{"compound": "SnSe/SnS2 heterobilayer", "method": "HSE06 with r2SCAN's spin-orbit shift", "remark": "unreliable, as it has next to no gap", "theoretical Eg(SnS2) [eV]": 2.46, "theoretical Eg(SnSe) [eV]": 1.51}
{"compound": "CH/PtSeS heterobilayer", "method": "HSE06 with r2SCAN's spin-orbit shift", "theoretical Eg(PtSeS) [eV]": 2.11, "theoretical Eg(CH) [eV]": 4.32}
{"compound": "CdBr2/MoxW1−xS2 (x = 0.5) heterobilayer", "method": "HSE06 with r2SCAN's spin-orbit shift", "theoretical Eg(Mo0.5W0.5S2) [eV]": 2.05, "theoretical Eg(CdBr2) [eV]": 4.38}
{"compound": "PtTeSe/MoO3 heterobilayer", "method": "HSE06 with r2SCAN's spin-orbit shift", "remark": "unreliable, as it has next to no gap", "theoretical Eg(MoO3) [eV]": 3.04, "theoretical Eg(PtTeSe) [eV]": 1.13}
{"compound": "ZrSeS on HfSeS", "method": "HSE06 with r2SCAN's spin-orbit shift", "theoretical Eg(HfSeS) [eV]": 1.41, "theoretical Eg(ZrSeS) [eV]": 1.38}
{"compound": "PtSeS/MoxW1−xS2 (x = 0.25) heterobilayer", "method": "HSE06 with r2SCAN's spin-orbit shift", "theoretical Eg(Mo0.25W0.75S2) [eV]": 2.05, "theoretical Eg(PtSeS) [eV]": 2.11}
{"compound": "LaOI/BiTeBr heterobilayer", "method": "HSE06 with r2SCAN's spin-orbit shift", "theoretical Eg(BiTeBr) [eV]": 1.41, "theoretical Eg(LaOI) [eV]": 4.50}
{"compound": "MgI2/BiTeI heterobilayer", "method": "HSE06 with r2SCAN's spin-orbit shift", "theoretical Eg(BiTeI) [eV]": 1.17, "theoretical Eg(MgI2) [eV]": 4.25}
{"compound": "ZrS2/MoTeS heterobilayer", "method": "HSE06 with r2SCAN's spin-orbit shift", "theoretical Eg(MoTeS) [eV]": 1.49, "theoretical Eg(ZrS2) [eV]": 1.98}
{"compound": "GeI2/PtTe2 heterobilayer", "method": "HSE06 with r2SCAN's spin-orbit shift", "theoretical Eg(PtTe2) [eV]": 0.646, "theoretical Eg(GeI2) [eV]": 2.66}
{"compound": "PtSeS/HfSe2 heterobilayer", "method": "HSE06 with r2SCAN's spin-orbit shift", "theoretical Eg(HfSe2) [eV]": 1.13, "theoretical Eg(PtSeS) [eV]": 2.11}
{"compound": "ZrSSe/HfNI heterobilayer", "method": "HSE06 with r2SCAN's spin-orbit shift", "theoretical Eg(HfNI) [eV]": 1.37, "theoretical Eg(ZrSSe) [eV]": 1.38}